## Hf3Mn2O8 (C2/m)
PBE results
net magnetic moment μ: 0.00 μB/atom